{"compound": "RbNa2SbBr6", "space_group": "#146", "method": "r2SCAN+rVV10", "ΔE(VB1–VB2) [eV]": 0.67}
{"compound": "MgTaRuRh", "space_group": "F-43m", "method": "r2SCAN meta-GGA", "G [GPa]": 113, "Young's modulus (Y) [GPa]": 287, "Poisson's ratio ν": 0.28, "calculated density [g/cc]": 11.3, "incompressibility K [GPa]": 214, "elastic anisotropy index Aᵁ": 0.02}